Calculations on Sn2Si2Ge [R3m] with r2SCAN yield a density of 4.625 g/cm³, a mean distance to the nearest neighbour of 2.506 Å, a lattice constant a of 4.203 Å, a lattice constant c of 51.58 Å, a mean distance from Si to its 4 nearest neighbours of 2.539 Å and a mean distance from Ge to its 4 nearest neighbours of 2.553 Å.